{"formula": "Ca8Mg2Rh", "sg": "C2/m", "xc": "PBEsol", "elastic Debye temperature θ_D [K]": 229.3}
{"formula": "Ti3RhCo8", "sg": "P2/m", "xc": "r²SCAN", "remark": "doubtful", "elastic Debye temperature θ_D [K]": 362.3}
{"formula": "Hf3BSe3", "sg": "P21/m", "xc": "PBEsol", "elastic Debye temperature θ_D [K]": 309.9}
{"formula": "TiFe2Rh", "sg": "F-43m", "xc": "PBEsol", "elastic Debye temperature θ_D [K]": 455.7}